Calculated properties

[HSE06] β-Zn2V2O7 (C2/m), (110) surface, 15.1 Å film: CBM depth below vacuum = 4.86 eV